titanium chromium aluminum carbide (TiCr2AlC2) (P6_3/mmc, no. 194), +2% strain along the [0001] axis, no transverse cell relaxation by PBEsol+DMFT → long-time d-shell moment in the paramagnet (maximum over sites) 0.602 Bohr magnetons, largest instantaneous d-shell magnetic moment 2.002 Bohr magnetons, effective mass enhancement 1.581
indium gallium nitride (In6Ga2N) (Fm-3m, no. 225), constrained to the Sc6Ga2N lattice by r²SCAN → mean nearest-neighbour (NN) spacing 2.443 Å, average distance from the In site to its first coordination shell 2.255 Å
lithium ruthenium lead oxide (LiRuPb2O6) (R3, no. 146) by MACE-MPA-0 (machine-learned potential) (remark: doubtful: it relaxed to a cell whose proportions differ from the given one's by over 8%) → bulk modulus 38 GPa
Al3B4N6As (R3m, no. 160), biaxial ε_∥ = -0.8%, (0001) plane by PBEsol → theoretical electronic band gap 0.0 eV
S (Cmcm, no. 63), under 6 GPa by vdW-DF2 → electron band mass 0.48 mₑ
Al2Ga2Sb3As (P3m1) by PET-OMat-S (machine-learned potential) → mean atomic volume 28 Å³/atom
WOS (P4/nmm) by PBEsol+U → mean atomic volume 14 Å³/atom
Ag2TeI6 (R-3) by HSE06+D3 → theoretical E_g (direct) 2.339 eV, arithmetic mean of the Voigt and Reuss shear moduli 5.24 GPa, Hill-averaged Young's modulus 13.56 GPa, elastic modulus C11 28.96 GPa, elastic modulus C12 13.39 GPa, elastic modulus C13 5.01 GPa
WTeO6 (P-3) by SCAN → median energy of optical transitions 5.142 eV
Al5GaN5As (P1) by HSE06 → ρ 3.990 g/cm3, mean nearest-neighbour (NN) spacing 1.942 Å, unit-cell parameter a 4.610 Å, lattice parameter b 5.592 Å, c 6.503 Å, avg. NN distance at the N site (4 neighbors) 1.942 Å
orthorhombic MgSiN2, +0.8% uniaxial strain parallel to [001] by r²SCAN → theoretical electronic band gap 4.8 eV; vs experimental value: unstrained MgSiN2 (Pna21): band gap = 5.6 eV (X-ray emission and absorption)
vanadium sulfide (VS) (Pnma, no. 62), +0.8% uniaxial strain parallel to [100] by PBEsol → near-Fermi-level density of states (DOS, window half-width ≈ 0.2 eV) 0.905 states/eV per atom, elastic strain energy 0.313 meV atom⁻¹, axial stress under uniaxial loading (tensile positive) 0.959 GPa
Pb2Y2ZnW2O12 (R-3), -0.5% biaxial strain in the (0001) plane by HSE06 → theoretical electronic band gap 3.8 eV
nickel indium tin antimonide (Ni4InSn2Sb) (Pmm2, no. 25) by r2SCAN+rVV10 → E_f -0.1 eV atom⁻¹
LuAlC (Cmcm) by PBEsol → E_f -0.5 eV atom⁻¹
PbTiO3 (Amm2) by HSE06 → theoretical electronic band gap 3.1 eV